Computed values

Q: What does r2SCAN meta-GGA give for TcMn4Os5 (P4/mmm)?
A: The mean atomic volume is 14 A^3/atom.

Q: What does r2SCAN meta-GGA give for NaBaTaReO6 (F-43m)?
A: The mean atomic volume is 13 A^3/atom.

Task: estimate the r2SCAN+rVV10 result for A15 V₃Al.
Answer: mean atomic volume 14 A^3/atom

Q: What does r2SCAN meta-GGA give for MgZnBeO₃ (Cc)?
A: The mean atomic volume is 10 A^3/atom.

Q: What does r2SCAN meta-GGA give for Nb₄Fe₃Ge (Im3̄m)?
A: The mean atomic volume is 15 A^3/atom.

Q: What does r2SCAN+rVV10 give for BiSnTe (P-3m1)?
A: The mean atomic volume is 34 A^3/atom.

Task: estimate the r2SCAN+rVV10 result for SrHf₂CoP₄ (P2₁/m).
Answer: mean atomic volume 19 A^3/atom

Task: estimate the r2SCAN+rVV10 result for CuMgGe₃N₅ (P2₁/c).
Answer: mean atomic volume 12 A^3/atom

Task: estimate the r2SCAN meta-GGA result for Zr₃N₂ (R3̄c).
Answer: mean atomic volume 14 A^3/atom

Task: estimate the r2SCAN meta-GGA result for NiSiN2 (Pna21).
Answer: mean atomic volume 10 A^3/atom

Task: estimate the r2SCAN meta-GGA result for W₃Mo₄Co (Im3̄m).
Answer: mean atomic volume 15 A^3/atom

Task: estimate the r2SCAN+U result for YCrNbO₆ (P2₁/c).
Answer: mean atomic volume 11 A^3/atom